Calculations on ZrFe2Si2 [I4/mmm] (+2.4% biaxial strain in the (001) plane, other dimensions held) with PBEsol yield a mean density of states in a window of roughly ±0.2 eV centred on E_F of 0.732 states/eV per atom, a strain-induced change in total energy of 18.91 meV per atom and an average in-plane normal stress (+ tensile, − compressive) of 9.248 GPa.

With BLYP, we obtain for Ta2NbSi6 [C222] a mean density of states in a window of roughly ±0.2 eV centred on E_F of 0.334 states/eV per atom.

Calculations on Nb2ScNaO6 [P4/mmm] with LAK yield a mean density of states in a window of roughly ±0.2 eV centred on E_F of 0.552 states/eV per atom.

With r2SCAN, we obtain for Mo4Nb [I4/mmm] (remark: doubtful) a mean density of states in a window of roughly ±0.2 eV centred on E_F of 0.757 states/eV per atom.

With vdW-DF-cx, we obtain for hcp Mg [P63/mmc] a mean density of states in a window of roughly ±0.2 eV centred on E_F of 0.367 states/eV per atom.

With revTPSS, we obtain for Pd2Pt2SeSTe2 [P3m1] a mean density of states in a window of roughly ±0.2 eV centred on E_F of 0.504 states/eV per atom.

Calculations on Ir5La [P6/mmm] (on the lattice of LaCu5) with revTPSS yield a mean density of states in a window of roughly ±0.2 eV centred on E_F of 1.050 states/eV per atom.

Calculations on TiSi [Cmmm] (-3% biaxial strain in the (001) plane) with SCAN yield a mean density of states in a window of roughly ±0.2 eV centred on E_F of 0.482 states/eV per atom.

With r2SCAN+rVV10, we obtain for Ti2Nb3Mo3 [Pmm2] (+1.2% biaxial strain in the (010) plane) a mean density of states in a window of roughly ±0.2 eV centred on E_F of 1.215 states/eV per atom.

Calculations on SnPdAg2 [Pm] (-1% biaxial strain in the (001) plane) with PBE yield a mean density of states in a window of roughly ±0.2 eV centred on E_F of 0.387 states/eV per atom, a strain-induced change in total energy of 1.294 meV per atom and an average in-plane normal stress (+ tensile, − compressive) of -1.158 GPa.

With rSCAN, we obtain for Sn2PtGd [P4/mmm] a mean density of states in a window of roughly ±0.2 eV centred on E_F of 0.510 states/eV per atom, a spin polarisation of the electronic states near the Fermi level of -9.26 % and a maximum atom-resolved spin moment of 6.814 μ_B.

Calculations on Cu2InRbO4 [Amm2] (on the lattice of KInCu2O4) with PBEsol (remark: doubtful) yield a mean density of states in a window of roughly ±0.2 eV centred on E_F of 0.327 states/eV per atom and a spin polarisation of the electronic states near the Fermi level of -21.35 %.

With PBEsol, we obtain for delta-WN [P-6m2] (+2.4% uniaxial strain along [1-100]) a mean density of states in a window of roughly ±0.2 eV centred on E_F of 0.504 states/eV per atom, an avg. Fermi velocity v_F of 7.100 10⁵ m/s and an axial stress under uniaxial loading (tensile positive) of 12.59 GPa.

With PBEsol, we obtain for Ni3PtSi4 [Pm] (-0.5% biaxial strain in the (001) plane) a mean density of states in a window of roughly ±0.2 eV centred on E_F of 0.272 states/eV per atom, a strain-induced change in total energy of 0.698 meV per atom and an average in-plane normal stress (+ tensile, − compressive) of -1.574 GPa.

With LDA, we obtain for a sheet of LaZrBr2 (+3.6% biaxial strain in its plane) a mean density of states in a window of roughly ±0.2 eV centred on E_F of 1.264 states/eV per atom.

Calculations on SnGe3 [P63mc] with LAK (remark: doubtful) yield a mean density of states in a window of roughly ±0.2 eV centred on E_F of 0.028 states/eV per atom.